Calculated properties

When Fe2ThSi2(001) surface (I4/mmm) is calculated with r2SCAN (remark: on (001), with the saddle 0.17 eV below the gas), the dissociative adsorption barrier of gas-phase NH3 (r2SCAN) is 0.00 eV.
When AgBa(101) surface (Pnma) is calculated with r2SCAN, the dissociative adsorption barrier of gas-phase NH3 (r2SCAN) is 0.20 eV, the dissociation barrier of adsorbed NH3 (r2SCAN) is 0.84 eV, the transition-state (TS) energy for NH3 splitting at the r2SCAN level is 0.20 eV, the molecular NH3 adsorption energy (DFT, r2SCAN) is -0.64 eV and the r2SCAN dissociative adsorption energy of NH3 (adjacent fragments) is -1.37 eV.
We ran r2SCAN on CuZrGe2(112) surface (P4/nmm) (remark: on (112), with the saddle 0.33 eV below the gas) and found that its dissociative adsorption barrier of gas-phase NH3 (r2SCAN) is 0.00 eV.
We ran r2SCAN on Al2NiLa(010) surface (Cmcm) and found that its dissociative adsorption barrier of gas-phase NH3 (r2SCAN) is 0.00 eV, its dissociation barrier of adsorbed NH3 (r2SCAN) is 0.67 eV, its transition-state (TS) energy for NH3 splitting at the r2SCAN level is -0.17 eV, its molecular NH3 adsorption energy (DFT, r2SCAN) is -0.84 eV and its r2SCAN dissociative adsorption energy of NH3 (adjacent fragments) is -2.09 eV.
We ran r2SCAN on the (101) surface of SrSi (Pnma) and found that its dissociative adsorption barrier of gas-phase NH3 (r2SCAN) is 0.00 eV, its dissociation barrier of adsorbed NH3 (r2SCAN) is 0.48 eV, its transition-state (TS) energy for NH3 splitting at the r2SCAN level is -0.36 eV, its molecular NH3 adsorption energy (DFT, r2SCAN) is -0.84 eV and its r2SCAN dissociative adsorption energy of NH3 (adjacent fragments) is -1.74 eV.
We ran r2SCAN on CuThSb2(112) surface (P4/nmm) (remark: on (112), with the saddle 0.35 eV below the gas) and found that its dissociative adsorption barrier of gas-phase NH3 (r2SCAN) is 0.00 eV.
When Sn4Cu4Lu3(20-1) surface (C2/m) is calculated with r2SCAN (remark: on (20−1), with the saddle 0.07 eV below the gas), the dissociative adsorption barrier of gas-phase NH3 (r2SCAN) is 0.00 eV.